{"compound": "Be3WN4", "space_group": "Pmn21", "system": "(230) surface", "method": "r2SCAN meta-GGA", "surface energy σ [J m⁻²]": 1.10}
{"compound": "Ti2VW intermetallic", "space_group": "Fm-3m", "system": "(110)-oriented surface", "method": "r2SCAN+rVV10", "surface energy σ [J m⁻²]": 2.53}
{"compound": "Mg2CdS3 (magnesium cadmium sulfide)", "space_group": "Fdd2", "system": "(100)-oriented surface", "method": "r2SCAN meta-GGA", "surface energy σ [J m⁻²]": 0.60}
{"compound": "CaGa4 intermetallic", "space_group": "I4/mmm", "system": "(110)-oriented surface", "method": "r2SCAN meta-GGA", "surface energy σ [J m⁻²]": 0.67}